Calculations on interstitial Nb in diamond cubic Si [Fd-3m] (charge +1, spin 1, about C3v symmetry, nucleus: Si with 4 Si at 2.33 to 2.36 Å, 4.82 Å from the atom with the most spin, mean of 3 alike) with PBEsol on HSE06 geometries (remark: sensitive to the k-mesh; the isotropic part lacks core polarization) yield an isotropic ²⁹Si hyperfine coupling a of -8.86 MHz and an axial ²⁹Si hyperfine coupling b (A∥ = a + 2b) of -1.46 MHz.

With r2SCAN, we obtain for monoclinic (P21/c) Hf0.5Zr0.5O2 with Be on 3.12% of the cation sites and compensating vacancies on 1.56% of the O sites (clamped to the polar phase's (111) plane at -2% biaxial strain, in its own lowest orientation, one quasi-random Zr16Hf15BeO63 cell) (remark: not checked against measurements; the monoclinic phase is strongly distorted) a mean static permittivity (at fixed strain) of 22.4, a static permittivity normal to the film (at fixed strain, with its long axis at about 55° to the film's normal, its twofold axis at about 55° to the film's normal and the normal within its acute angle) of 22.4, a mean optical permittivity of 4.65, a lowest principal static permittivity (at fixed strain) of 16.5, a middle principal static permittivity (at fixed strain) of 21.8 and a highest principal static permittivity (at fixed strain) of 28.8.

Calculations on Ge on Al's site in alpha-Al2O3 [R-3c] (charge 0, spin 1/2, about C3 symmetry, nucleus: Al with 6 O at 1.85 to 1.97 Å, 3.59 Å from the atom with the most spin, mean of 3 alike) with DD-PBE0 on HSE06 geometries (remark: this charge is never the stable one; the isotropic part lacks core polarization) yield an isotropic ²⁷Al hyperfine coupling a of 5.06 MHz and an axial ²⁷Al hyperfine coupling b (A∥ = a + 2b) of 0.56 MHz.

Calculations on a C atom (in C4H11NSi; bonded to 3 H and Si; one of 2 alike) of the adsorbed product of the step O-SiMe2(NMe2)* + H → O-SiMe2(NMeCH2)* + H2 (earlier: SiMe2(NMe2)2 binds at O-H and loses NMe2 as HNMe2) on SiO2(101) (α-cristobalite, single SiOH: 4.9 nm⁻²) (adsorbed at a surface density of 0.61 × 10¹⁴ per cm²) with r2SCAN ΔSCF on r2SCAN+rVV10 geometries (remark: not checked against measurements; the product may have lower forms) yield a core-level C 1s binding-energy shift (relative to C bonded to 3 H and Si in gaseous SiMe2(NMe2)2) of 0.37 eV, an initial-state part of the C 1s shift (relative to C bonded to 3 H and Si in gaseous SiMe2(NMe2)2) of 0.78 eV and a final-state (screening) part of the C 1s shift (relative to C bonded to 3 H and Si in gaseous SiMe2(NMe2)2) of -0.41 eV.

With optB88-vdW//rev-vdW-DF2, we obtain for the reaction Mo(NH2)(CO)3* → Mo(NH)(CO)3* + H* on Mo/N-terminated β-Mo2N(001) (remark: the same calculation in rev-vdW-DF2 missed its lab check) an activation barrier from the adsorbed reactant of 1.20 eV.

Calculations on gaseous MoI3 (name: molybdenum triiodide) with ωB97M-V//ωB97X-D3(BJ) (remark: not checked against measurements; probably a little low, as the bonds to iodine come out too short) yield a vertical electron affinity of 2.56 eV and an anion vertical detachment energy of 3.43 eV.

Calculations on the gas-phase reaction GaH3(NCMe) → GaH3 + MeCN (NCMe: acetonitrile) with a collision-limit estimate on ωB97M-V//PBE0-D3(BJ) (remark: not checked against measurements) yield a log10 of an upper bound on the high-pressure rate constant in s⁻¹ (200 °C) of 10.3, a log10 of an upper bound on the high-pressure rate constant in s⁻¹ (300 °C) of 11.3 and a log10 of an upper bound on the high-pressure rate constant in s⁻¹ (400 °C) of 12.1.

With r2SCAN+rVV10, we obtain for the removal of one surface atom as SiCl(g) on Si0.5Ge0.5(100)-(2×1), with one H on each dimer atom, after replacing 0.8 H per nm² by Cl (1.23 nm² slab cell) (remark: not checked against measurements; an upper bound; one random arrangement of the alloy) a removal energy (at the easiest site found, with any ligands taken from the surface) of 5.75 eV.

Calculations on tetrakis(dimethylamido)hafnium adsorbed on a full inhibitor layer of aniline (bound by aniline → C6H6N* + ½ H2; 2.0 per nm²) on clean W(110) (1.48 nm² supercell, gas pressure 10 Pa) with transition-state theory on rev-vdW-DF2//r2SCAN+rVV10 (remark: not checked against measurements; its electronic state is in doubt; with estimated vibrations) yield a log10 of the equilibrium fractional coverage by the intact molecule, ignoring reactions (250 °C) of -8.0.

Calculations on the reaction CH2CH* + O* → CH2C* + OH* on the Co(0001) surface with RPBE//rev-vdW-DF2 (remark: not checked against measurements) yield a reaction energy (each species adsorbed separately) of -0.03 eV.

Calculations on initially clean InP(110) after adsorption of 12.2 F atoms per nm² (1.47 nm² slab cell) with r2SCAN+rVV10 (remark: a rebuilt layer, which a real surface needn't reach) yield a number of broken back bonds in the cell of 7.

With rev-vdW-DF2, we obtain for a bilayer of MoSSe (S-Mo-Se from the bottom) on WSe2 sliding from AbA BaB to AbA CbC stacking (bottom-up stacking notation, uppercase anions, strained into a commensurate 1×1 cell) (remark: not checked against measurements) a lattice constant of 3.263 Å, a change in the electrostatic potential step (vacuum above minus below) of -20.8 mV and a switchable 2D polarization (half the magnitude of the change in the vertical dipole per area) of 0.092 pC/m.

Calculations on an O atom (bonded to 1 Ga and 2 Zn at 1.85 to 1.97 Å) in amorphous indium gallium zinc oxide with an atomic ratio of In:Ga:Zn = 1:2:1 (quenched, defect-free, sample ID 3) with LAK on r2SCAN geometries (remark: such values missed their lab check; a learned potential made the glass) yield a quadrupole coupling C_Q of ¹⁷O of 4.82 MHz.

Calculations on cyclo[C(CH3)CH2CH2CH2CH] adsorbed on Ir(211) with RPBE//rev-vdW-DF2 (remark: the same calculation in rev-vdW-DF2 missed its lab check on binding energies) yield a harmonic free energy of adsorption at 10 Pa (200 °C) of 0.48 eV, a harmonic free energy of adsorption at 10 Pa (300 °C) of 0.76 eV and a harmonic free energy of adsorption at 10 Pa (400 °C) of 1.04 eV.

With DD-r2SCAN, we obtain for V_Ga in ZB GaAs (total magnetic moment 3 μB for q = 0 and 2 μB for q = -1) (remark: the spin is unsure; the carrier changes its orbital on the way; such barriers missed their lab check, and real ones can be far lower) a Marcus capture barrier (electron capture at charge 0) of 0.87 eV and a Marcus capture barrier (hole capture at charge -1) of 0.00 eV.

Calculations on the WF4⁺ + OH⁻ channel in the electron-impact ion-pair dissociation of gas-phase WF4(OH) with B2GP-PLYP-D3(BJ)//ωB97X-D3(BJ) (remark: not checked against measurements) yield a thermochemical threshold energy at 0 K of 11.23 eV.

Calculations on an ordered monolayer of the alkyne C20H38 (R-C≡CH → RCC* + ½ H2, R = octadecyl) on clean Ru(0001) (packing density 5.29 molecules/nm², 1 per supercell) with rev-vdW-DF2 yield a number of gauche bonds in the tails of 0 per cell, a mean number of bonds to the surface of 6 per molecule and a mean bond length from the molecule's C to the surface's Ru of 2.15 Å.

Calculations on an ordered monolayer of the aminosilane C22H49NSi (O-H* + R-SiMe2(NMe2) → O-SiMe2R* + HNMe2, R = octadecyl) on 4H-SiC(0001), with one OH on each top Si atom (packing density 2.04 molecules/nm², 1 per supercell) with rev-vdW-DF2 (remark: not checked against measurements; on the hexagonally stacked one of this polytype's two terraces) yield a reaction energy per molecule (from the uncoated surface and the gas, negative if favourable) of -1.55 eV and a reaction energy per area (from the uncoated surface and the gas, negative if favourable) of -3.2 eV/nm².

Calculations on cyclo[C(CH3)CH2CH2CH2CH] adsorbed on Si-terminated ZrSi2(021) (axes c < a < b) with rev-vdW-DF2 yield a zero-point energy change on adsorption of 0 eV, a net Bader charge on the adsorbate of -1.18 e, a work function change on adsorption (one adsorbate per 0.92 nm²) of -0.87 eV and a highest harmonic wavenumber of the adsorbate of 2997 cm-1.

With r2SCAN on HSE06 geometries, we obtain for W_Ti in rutile (TiO2) (charge +1, spin 1/2, about D2h symmetry, nucleus: O with 3 Ti at 1.94 to 1.97 Å, 4.62 Å from the atom with the most spin, mean of 4 alike) a net spin on the atom (in its Voronoi cell) of 0.001 electrons.

With optB88-vdW//rev-vdW-DF2, we obtain for Al(CH3)3F adsorbed on Al-terminated RuAl(100) precovered with 16.7 F per nm² (slab cell with a surface area of 1.07 nm²) (remark: the same calculation in rev-vdW-DF2 missed its lab check on clean surfaces; the surface itself rearranges; an adsorbed state may be short-lived; the search may have missed a lower arrangement of the layer; it binds differently on the clean surface) a change in adsorption energy from the clean surface (positive if weaker) of 2.33 eV.

With transition-state theory on HSE06-D3(BJ)//r2SCAN+rVV10 (no better than guessing on published processes), we obtain for the initial uptake of tricarbonyl(trimethylenemethane)ruthenium after the inhibitor butylphosphonic acid (100 Pa; a full layer wherever it stays) on Cu2O(100) (native Cu oxide model, 5.6 bridging OH/nm²) vs. a-SiO2 (4.1 OH/nm²) (P_prec = 10 Pa) (remark: r2SCAN+rVV10 missed its lab check on sticking probabilities; first steps on ideal surfaces, not a film's selectivity; one patch of a glass that a learned potential made; the reference surface relaxed to a lower form; the slab has a lower form; this approach missed its lab check on selectivity; uptake on SiO2 may be too high; uptake on oxidised Cu may be too low) a log10 of the uptake rate on oxidised Cu over that on SiO2 (150 °C) of -67.6, a log10 of the uptake rate on oxidised Cu over that on SiO2 (250 °C) of -54.5 and a log10 of the uptake rate on oxidised Cu over that on SiO2 (350 °C) of -45.6.

Calculations on gaseous GeCl(OH)3 (name: chlorotrihydroxygermane) with B2GP-PLYP-D3(BJ)//ωB97X-D3(BJ) (remark: not checked against measurements) yield a vertical ionization energy of 11.96 eV, an adiabatic ionization energy of 11.08 eV, an adiabatic electron affinity of 0.79 eV and an anion vertical detachment energy of 3.14 eV.

Calculations on the gas-phase reaction SiCl3(NiPr2) → SiHCl3 + iPrN=CMe2 with transition-state theory on r2SCAN-D4//PBE0-D3(BJ) (remark: not checked against measurements) yield a log10 of the high-pressure rate constant in s⁻¹ (200 °C) of -15.2, a log10 of the high-pressure rate constant in s⁻¹ (300 °C) of -10.2 and a log10 of the high-pressure rate constant in s⁻¹ (400 °C) of -6.7.